ωB97M-V/SMD//B3LYP-D4 gives TS1 (WO2(OH)-OWO2OH + H3PO4, W–O cleavage, WO3 cluster model, aq.) (1 further explicit water, etchant at 1 mol/L, a path on which the metal first binds the new group; at this point: W-O forms) a Wiberg bond index (WBI) for the W-O bond to the departing group of 0.91, an IAO charge on the central W atom of 2.14 e, an IAO partial charge of the leaving oxygen atom of -0.82 e and a Wiberg bond order (WBO) of the forming tungsten–oxygen bond of 0.06.